Calculated properties

According to DD-PBE0 on HSE06 geometries, interstitial cobalt (Co_{i}) in Ga1 N1 (charge +1, spin 1, about C3v symmetry, nucleus: Ga with 4 N at 1.86 to 2.06 Å and 1 Co at 2.26 Å, 2.26 Å from the atom with the most spin, mean of 3 alike) (remark: the isotropic part lacks core polarization) has an isotropic hyperfine parameter a(⁶⁹Ga) of -26.9 MHz and a dipolar hyperfine coupling T(⁶⁹Ga) (A∥ = A_iso + 2T) of 1.11 MHz.